Simulation summary

Formula  Symmetry  Case  Theory  Remark  Result  experiment
HgMg3S2Se2  P3m1  -3% biaxial strain in the (11-20) plane  TPSS  -  calculated minimum direct band gap 1.183 eV  -
Zr2Hf3N5  Immm  uniaxially strained by -3% along [010]  DFT (PBEsol)  -  distance from hafnium to the furthest atom in its first coordination sphere 2.277 Å; strain averaged over the two transverse directions 0.488 %  -
PdIr2  I4/mmm  (001) plane strained biaxially by -0.8%  PET-OMat-S (machine-learned potential)  without LO-TO splitting  maximum zone-center phonon frequency (no LO-TO splitting) 192 1/cm  -
InB2AlN4  P-4m2  -  MACE-MPA-0 (machine-learned potential)  -  E_form -0.51 eV atom⁻¹  -
Hf2GeSiO8  I-4  -  DFT-LDA  doubtful  direction-averaged hole mass mh (harmonic mean) 1.422 mₑ  -
CuInO  Cmme  -  DFT (PBEsol)  doubtful: it includes the strain energy of another functional's geometry  E_form -0.42 eV atom⁻¹  -
Cr2KRb3O5  C2/c  -  PBE+U  -  mean atomic volume 20.7 A^3/atom  -
Al2PAs  P3m1  +2.4% biaxial strain in the (0001) plane  PET-MAD-S 1.6 (machine-learned potential)  -  mean atomic volume 22.6 A^3/atom  -
Mo2S3Se  Pmm2  +3.6% biaxial strain in the (010) plane, other dimensions held  GFN1-xTB (tight binding)  doubtful: it relaxed to a cell whose proportions differ from the given one's by over 8%  direction-averaged hole mass mh (harmonic mean) 1.356 mₑ; strain energy Es 25.52 meV atom⁻¹; average in-plane stress (σxx + σyy)/2 (tensile > 0) 5.746 GPa  -
Pt7NiGe4Si4  Pm  -  SevenNet-l3i5 (machine-learned potential)  -  mean atomic volume 15.8 A^3/atom  -
CrCuSr2O4  P4/mmm  -  PET-OMat-S (machine-learned potential)  not the ground state  mean atomic volume 14.0 A^3/atom  -
MoTi  R-3m  -  WC  -  N(E) within ~0.2 eV of EF 1.237 states/eV per atom  -
CdPd2Li  Fm-3m  -  DFT (PBE)  -  mean atomic volume 15.9 A^3/atom  -
AlB2N2As  Cm  -  DFT (PBEsol)  -  average As-site bond length (first coordination sphere) 2.072 Å  -
SnPbTa6  Pm-3  -  PET-OMAD-S (machine-learned potential)  -  mean atomic volume 18.4 A^3/atom  -
InI  Cmcm  uniaxially strained by +0.8% along [010]  DFT (PBEsol)  -  calculated minimum direct band gap 0.951 eV  -
Ga3InP4  P-4m2  -  DFT (PBE)  doubtful: it includes the strain energy of another functional's geometry  E_form -0.36 eV atom⁻¹  -
Sn2Pb2Au  Aea2  -  RPBE  doubtful: it includes the strain energy of another functional's geometry  E_form -0.04 eV atom⁻¹  -
ZnCu2Ga  P4/mmm  -  SevenNet-l3i5 (machine-learned potential)  -  isotropic shear modulus μ (Hill approximation) 14.23 GPa; isotropic Young's modulus in the Voigt–Reuss–Hill (VRH) scheme 40.94 GPa; elastic constant C11 143.5 GPa; elastic constant C12 96.74 GPa; elastic constant C13 104.3 GPa; elastic constant C33 112.8 GPa  -
SnMgN2  P3m1  pressurized to 10 GPa  DFT-LDA  -  mean atomic volume 12.8 A^3/atom  -
W3MoS4Te4  Pm  +3% uniaxial strain along [010]  PBE+D3(BJ)  -  N(E) within ~0.4 eV of EF 0.320 states/eV per atom; strain energy Es 8.153 meV atom⁻¹; applied uniaxial stress (σ > 0 for tension) 3.841 GPa  -
Ge2InSbTe5  P-3m1  -  rev-vdW-DF2  -  a 4.233 Å; lattice parameter c 34.68 Å; density ρ 6.295 g/cm³; avg. NN distance rNN 2.931 Å  density = 6.4356 g/cm³ (trigonal, X-ray density from lattice parameters)
PtRu2Ir3Si3  Amm2  -  PET-OMat-S (machine-learned potential)  without LO-TO splitting  maximum zone-center phonon frequency (no LO-TO splitting) 426 1/cm  -
wurtzite AlAs  -  -  DFT (PBE)  -  density ρ 3.587 g/cm³; avg. NN distance rNN 2.481 Å; a 4.047 Å; lattice parameter c 6.651 Å; average nearest-neighbor distance at the 4-coordinate Al site 2.484 Å  AlAs (F-43m): density = 3.73 g/cm³ (300 K)
TiMoS4  P-6m2  -  DFT-LDA  doubtful: it includes the strain energy of another functional's geometry  E_form -1.26 eV atom⁻¹  -
InAgAu  P63/mmc  -  SevenNet-l3i5 (machine-learned potential)  -  mean atomic volume 19.6 A^3/atom  -
Ca3CoO4F  I4/mcm  -  PBE+U  -  net magnetization 0.00 μ_B/atom  -
IrMg3  P63/mmc  (0001) plane strained biaxially by +4.5%  r2SCAN meta-GGA  -  N(E) within ~0.2 eV of EF 0.371 states/eV per atom  -
MoSSe  P-6m2  (0001) plane strained biaxially by -1.6%  GFN1-xTB (tight binding)  doubtful: it relaxed to a cell whose proportions differ from the given one's by over 8%  mean atomic volume 18.5 A^3/atom  -
Ni6CoPd  R-3m  -  DFT (PBEsol)  -  net magnetization 0.70 μ_B/atom  -
CuPt-ordered AlGaAs2  R3m  -  HSE06 hybrid DFT  -  calculated minimum direct band gap 1.528 eV  -
Ga2In2PSb3  P3m1  -  PET-OMAD-S (machine-learned potential)  -  isotropic shear modulus μ (Hill approximation) 24.29 GPa; isotropic Young's modulus in the Voigt–Reuss–Hill (VRH) scheme 62.55 GPa; elastic constant C11 81.21 GPa; elastic constant C12 37.03 GPa; elastic constant C13 25.45 GPa; elastic constant C33 104.2 GPa  -